crystal, symmetry, system, theory, remark, result
V4AuAsN2, P-6m2, -, PET-MAD-S 1.6 (machine-learned potential), -, lowest Γ-point phonon frequency excluding acoustic modes (imaginary reported as negative) 73.32 cm^-1
(100)-oriented Mg2RhZr surface, I4/mmm, 4.3 Å film, HSE06, doubtful: it includes the strain energy of another functional's geometry, E_surf 1.25 J/m2